Calculations on gaseous ScCl2Br (name: bromodichloroscandium) with ωB97X-D3(BJ) yield a zero-point vibrational energy of 0.092 eV.
Calculations on gaseous WF5(NHMe)⁻ (doublet, anion of: pentafluoro(methylamido)tungsten) with ωB97X-D3(BJ) yield a zero-point vibrational energy of 1.765 eV.